monoclinic Ba3Mn2TaO9 (space group No. 12) | r2SCAN+U | CBM effective mass 1.20 m_e
rhombohedral Sr3AgPtO6 (space group No. 167) | r²SCAN | D(EF) 0.34 per eV per atom
Ca3ErTi4O12 (space group Pm) | r2SCAN+U | formation enthalpy -3.5 eV per atom
tetragonal ScAuP2 (space group No. 129) | r²SCAN | Sc 3d orbital occupancy per atom 1.9 | occupied Sc 3d band center relative to the Fermi level -2.46 eV | Au 5d orbital occupancy per atom 9.7 | occupied Au 5d band center relative to the Fermi level -4.75 eV | P 3p orbital occupancy per atom 3.7 | occupied P 3p band center relative to the Fermi level -3.22 eV
La2TiRh3As4 (space group P-4m2) | r²SCAN | shear elastic modulus 40.6 GPa | E 110 GPa | Poisson's ratio σ 0.36 | density 8.11 g cm⁻³ | K 128 GPa | universal elastic anisotropy index 0.13
orthorhombic SrIrSb2 (space group No. 63) | r2SCAN+rVV10 | Fermi-level DOS including spin-orbit effects 0.40 per eV per atom
tetragonal YRu4P3 (space group No. 123) | r²SCAN | bare Drude plasma energy 4.59 eV | minimum Drude plasma frequency over polarization directions 4.34 eV | lowest plasmon frequency 21.07 eV | solar energy absorption of an opaque layer 44 % | luminous transmittance of a 10 nm thick film 28 % | width of the hyperbolic frequency range 0.00 eV
orthorhombic NdPd2Ge (space group No. 62) | r²SCAN | mean atomic volume 19 Å³/atom
tetragonal Ba2CaS2I2 (space group No. 139) | r2SCAN+rVV10 | density of states effective mass for electrons 1.2 m_e | effective density of states for electrons at T = 300 K 3.1e+19 per cm³ | energy offset of the second conduction band from the first 0.00 eV | effective mass (holes) 0.89 m_e | hole DOS mass mdh 2.8 m_e | effective density of states in the valence band at 300 K 1.2e+20 per cm³
BaAgZn3 (space group Fmm2) | r²SCAN | volume-normalized absorption cross section of a small nanosphere in water (400–700 nm) 21 μm²/μm³ | volume-normalized absorption cross section of a small nanosphere in water (700–1350 nm) 4.0 μm²/μm³
rhombohedral LaB2C (space group No. 166) | r²SCAN | avg. Im ε_inter for λ from 800 to 2500 nm 13
TlCeGeS4 (space group P-1) | r2SCAN+rVV10 | energy separation to the next valence band of the same spin 0.01 eV | absolute energy difference between the majority- and minority-spin VBMs 1.36 eV